Computed values

PBE predicts that Cr2Pt5Al (Cmmm) has a net spin moment of 0.88 μB/atom. r²SCAN+rVV10 predicts that 3R-molybdenum(IV) telluride (R3m) has a net spin moment of 0.00 μB/atom. r2SCAN gives CaEuSi2N4 (I-4) a net spin moment of 0.88 μB/atom. PBE predicts that Ba4Bi2O9 (P321) has a net spin moment of 0.00 μB/atom. r2SCAN gives NpGa2 (P63/mmc) a net spin moment of 0.00 μB/atom. PBE predicts that LiTa2B6 (P6/mmm) has a net spin moment of 0.00 μB/atom. r2SCAN predicts that Cs2MoSe4 (I41/a) has a net spin moment of 0.00 μB/atom. r²SCAN+rVV10 gives Ba2MgCl6 (I4/m) a net spin moment of 0.00 μB/atom.